Calculated properties

crystal, symmetry, theory, net magnetization [μB per atom]
KBiFe2O5, No. 123, r2SCAN+rVV10, 0.00
CsAu2Hg2, I4/mmm, r2SCAN+rVV10, 0.00